At the HSE06 hybrid DFT level, extra H atom at an interstitial site near the amorphous La<sub>2</sub>O<sub>3</sub>/amorphous HfO<sub>2</sub> interface (5.2 Å deep in the amorphous HfO<sub>2</sub> measured from interface #1, number of bonds: 1 to O for charge +1 e, 3 to Hf for charge -1 e) (remark: one site in one model; the H stays a proton, with its electrons on the stack's own atoms; this method missed its lab check) shows a 177Hf isotropic hyperfine interaction at the main spin-bearing atom, charge state 0 of 207.2 MHz.